Calculated properties

Formula	Space group	System	Functional	Result
InGa2Sb2As	P3m1	(11-20)-oriented surface, 8.6 Å film	PET-OMat-S (machine-learned potential)	γ_surf 0.34 J m⁻²
Ni2GaBi	Pmn2_1	(100)-oriented surface, 6.1 Å film	SevenNet-0 (machine-learned potential)	γ_surf 0.94 J m⁻²
P-copper tungsten sulfide	-	2D slab, 1 layer	optB88-vdW	formation enthalpy -0.45 eV per atom
YBi2SbS6	Cm	-	HSE06@PBE	computed bandgap energy 1.49 eV
MoSeTe	P21/m	sheet, 1 layer	PBE+D3(BJ)	cleaving energy 0.53 J m⁻²
Hf2ZrNbN4	Cmmm	neutral interstitial C, 32-atom cell	PBEsol	electronic DOS in a window of about ±0.4 eV centered on the Fermi energy 0.323 states/eV per atom
Sc7InN8	C2/m	-	r2SCAN+D3(BJ)-ATM	formation enthalpy -1.96 eV per atom
Eu3Zn6As4P2	C2/m	-	r2SCAN	magnetic moment 1.40 μB/atom
PtSeTe	P3m1	Sb on the Pt site, 25% Sb	PBE	electronic DOS in a window of about ±0.4 eV centered on the Fermi energy 0.389 states/eV per atom
GeSi2	P3m1	neutral Si vacancy (site 3 of 8), 36-atom cell, Si-rich	PET-OMAD-S (machine-learned potential)	formation energy E_f 2.64 eV
Re2N	P6_3/mmc	neutral native N interstitial, 24-atom cell	PBE	electronic DOS in a window of about ±0.4 eV centered on the Fermi energy 0.384 states/eV per atom
CuAgO	Cmme	-	HSE06	computed bandgap energy 1.49 eV